First-principles data

Gold-site zinc (Zn_Au) (next to 6 Bi and 2 Cu) in trigonal Au2Cu4Sn3Bi3 (#156) (1-in-6 replacement) was studied in DFT (r2SCAN) (remark: doubtful), where its substitution energy equals 0.28 eV.
Within rev-vdW-DF2, monoclinic CaRhGe2 (#12) is found to have a density of states within about 0.4 eV of the Fermi level of 0.505 states/eV per atom.
A neutral boron interstitial (B_i) in tetragonal Ta3Cr (#123) (Cr-rich limit, 32-atom supercell) was studied in PET-OMat-S (machine-learned potential), where its formation energy equals -0.11 eV.
Within DFT (PBEsol), a (100) slab of tetragonal La2Sc2Bi2P (#139) (12.1 Å thin film) is found to have a calculated band gap of 0.00 eV.